When Au3Cu3Pd2 [#71] is calculated with DFT-r2SCAN, the PDOS(EF) of palladium 4d orbitals per eV per atom of Pd is 0.49, the PDOS(EF) of copper 3d orbitals per eV per atom of Cu is 0.13 and the PDOS(EF) of gold 5d orbitals per eV per atom of Au is 0.12.
When Rh5Sc [#65] is calculated with DFT-r2SCAN, the PDOS(EF) of scandium 3d orbitals per eV per atom of Sc is 0.29 and the PDOS(EF) of rhodium 4d orbitals per eV per atom of Rh is 1.18.
We ran DFT-r2SCAN on Ga4Pt5Y2 [#69] and found that its PDOS(EF) of yttrium 4d orbitals per eV per atom of Y is 0.64, its PDOS(EF) of platinum 5d orbitals per eV per atom of Pt is 0.21, its PDOS(EF) of gallium 4s orbitals per eV per atom of Ga is 0.037 and its PDOS(EF) of gallium 4p orbitals per eV per atom of Ga is 0.33.
We ran r²SCAN+rVV10 on platinum ditelluride [#186] and found that its PDOS(EF) of platinum 5d orbitals per eV per atom of Pt is 0.24, its PDOS(EF) of tellurium 5s orbitals per eV per atom of Te is 0.020 and its PDOS(EF) of tellurium 5p orbitals per eV per atom of Te is 0.30.